Calculated properties

With PBEsol, we obtain for hexagonal hafnium carbide (#186) (started as P63mc (form 1)) (remark: doubtful: it includes the strain energy of another functional's geometry) an energy of formation of -0.3 eV/atom. When HfC (B1, Fm-3m) is measured, the formation enthalpy is -230.3 kJ/mol (298 K).
Calculations on FePtNi6 (P4/mmm) with MACE-MPA-0 (machine-learned potential) yield an energy of formation of -0.1 eV/atom.
With PET-OMat-S (machine-learned potential), we obtain for rhombohedral FeNi (#166) an energy of formation of 0.0 eV/atom.
With rev-vdW-DF2, we obtain for triclinic Pb11Si (#1) (remark: doubtful: it includes the strain energy of another functional's geometry) an energy of formation of 0.1 eV/atom.
Calculations on tetragonal AlGa2As3 (#115) (P-4m2 order with 44% unlike pairs) with PBEsol yield an energy of formation of -0.3 eV/atom.
With SevenNet-0 (machine-learned potential), we obtain for α-nickel(II) sulfide an energy of formation of -0.3 eV/atom. As measured, it has a formation enthalpy of -92.8 kJ/mol (NiAs type, 298 K).
Calculations on trigonal ZnMgSe2 (#156) (P3m1 order with 12% unlike pairs) with PBE+D3 (remark: doubtful: it includes the strain energy of another functional's geometry) yield an energy of formation of -0.9 eV/atom.
With PBE, we obtain for alpha-lead tin fluoride (#129) (remark: doubtful: it includes the strain energy of another functional's geometry) an energy of formation of -2.3 eV/atom.
Calculations on tetragonal ZnCdSe2 (#115) with rev-vdW-DF2 yield an energy of formation of -0.6 eV/atom.
Calculations on cubic GaCr3O (#221) with SCAN yield an energy of formation of -0.2 eV/atom.
With PET-OMat-S+D3(BJ) (machine-learned potential), we obtain for trigonal SnHfSSe3 (#156) an energy of formation of -0.9 eV/atom.
Calculations on tetragonal NbFePb2O6 (#123) with r2SCAN (remark: not the ground state; doubtful: it includes the strain energy of another functional's geometry) yield an energy of formation of -1.9 eV/atom.
With PBEsol, we obtain for YInN2 (P-3m1) an energy of formation of -0.9 eV/atom.
With PET-OMAD-S (machine-learned potential), we obtain for orthorhombic AlGaB2N4 (#25) (remark: doubtful: it includes the strain energy of another functional's geometry) an energy of formation of -0.3 eV/atom.
Calculations on hexagonal BeLiSb (#186) with PET-MAD-S 1.6 (machine-learned potential) yield an energy of formation of -0.3 eV/atom.
Calculations on hexagonal HfGaP2F (#187) with PBEsol yield an energy of formation of -1.0 eV/atom.
With SevenNet-l3i5 (machine-learned potential), we obtain for trigonal ZrPbCO (#156) (remark: doubtful: it includes the strain energy of another functional's geometry) an energy of formation of -0.7 eV/atom.
Calculations on rhombohedral Ni9LaMg2 (#166) with PBE (remark: doubtful: it includes the strain energy of another functional's geometry) yield an energy of formation of -0.2 eV/atom.
Calculations on scheelite-type yttrium arsenate (#88) with r2SCAN+rVV10 (remark: doubtful: it includes the strain energy of another functional's geometry) yield an energy of formation of -2.7 eV/atom.
Calculations on In2GaSb3 (P3m1) with r2SCAN+D4 yield an energy of formation of -0.2 eV/atom.
With PBE+D3, we obtain for ZnGeN2 (R3m) an energy of formation of -0.1 eV/atom.
Calculations on Sr2Ag5Zn5 (P6mm) with RPBE (remark: doubtful: it includes the strain energy of another functional's geometry) yield an energy of formation of -0.2 eV/atom.
Calculations on monoclinic GaIn3P2As2 (#8) with PET-MAD-S 1.6 (machine-learned potential) yield an energy of formation of -0.4 eV/atom.
Calculations on monoclinic ReW3V4Zr4 (#12) with revPBE (remark: doubtful: it includes the strain energy of another functional's geometry) yield an energy of formation of -0.2 eV/atom.
With LDA, we obtain for rhombohedral SnC3Si (#160) an energy of formation of 0.8 eV/atom.
Calculations on tetragonal SnSi2CO8 (#115) with SCAN (remark: doubtful: it includes the strain energy of another functional's geometry) yield an energy of formation of -1.9 eV/atom.
With LDA, we obtain for SnOS (P4/nmm) an energy of formation of -0.8 eV/atom.
With PBE, we obtain for Mn3Ni2Si (Fd-3m) an energy of formation of -0.2 eV/atom.
With LDA, we obtain for rhombohedral PbMgO3 (#161) (remark: doubtful: it includes the strain energy of another functional's geometry) an energy of formation of -1.9 eV/atom.
Calculations on ScInGa2O6 (R3) with PBEsol yield an energy of formation of -2.3 eV/atom.
With PBE, we obtain for Y3Si2Cl (P-3m1) (remark: doubtful: it includes the strain energy of another functional's geometry) an energy of formation of -1.0 eV/atom.
Calculations on monoclinic NbTaC (#10) with PET-OMat-S (machine-learned potential) yield an energy of formation of -0.6 eV/atom.